With r²SCAN molecular dynamics, we obtain for the recoil ejection of H from the surface of (2×1)-reconstructed Si₀.₅Ge₀.₅(100) surface with one H bonded to each dimer atom and 3.3 HF per nm² added afterward (kick along the outward normal to the H atom, which has 1 H-Ge bond to the surface and lies 1.79 Å below the highest atom, 1.22 nm² cell at 0 K, one trajectory after a recoil of 3.356 eV) a local magnetic moment in the atomic spheres of the H at 2.25 fs of 0.00 μB, a local magnetic moment in the atomic spheres of the H at 5.28 fs of 0.00 μB, a local magnetic moment in the atomic spheres of the H at 9.82 fs of 0.33 μB, a local magnetic moment in the atomic spheres of the H at 16.24 fs of 0.36 μB and a local magnetic moment in the atomic spheres of the H at 24.46 fs of 0.38 μB.
Calculations on the recoil ejection of H from the surface of Si(110), with one H on each top Si atom, then modified (added HF: 0.8 per nm²) (kick along the outward normal to the H atom, which has 1 H-Si bond to the surface and lies 1.14 Å below the highest atom, 1.25 nm² cell at 0 K, one trajectory after a recoil of 4.007 eV) with r²SCAN molecular dynamics yield a local magnetic moment in the atomic spheres of the H at 1.98 fs of 0.00 μB, a local magnetic moment in the atomic spheres of the H at 4.24 fs of 0.00 μB, a local magnetic moment in the atomic spheres of the H at 7.33 fs of 0.23 μB, a local magnetic moment in the atomic spheres of the H at 12.41 fs of 0.34 μB, a local magnetic moment in the atomic spheres of the H at 20.51 fs of 0.37 μB and a local magnetic moment in the atomic spheres of the H at 31.01 fs of 0.38 μB.
With r²SCAN molecular dynamics, we obtain for the recoil ejection of H from the surface of hydroxylated anatase TiO2(001), with 4.7 terminal OH per nm² (kick along the outward normal to the H atom, which has 1 H-O bond to the surface and is outermost, 1.28 nm² cell at 0 K, one trajectory after a recoil of 5.955 eV) a local magnetic moment in the atomic spheres of the H at 1.71 fs of 0.00 μB, a local magnetic moment in the atomic spheres of the H at 4.1 fs of 0.22 μB, a local magnetic moment in the atomic spheres of the H at 8.46 fs of 0.33 μB and a local magnetic moment in the atomic spheres of the H at 15.19 fs of 0.37 μB.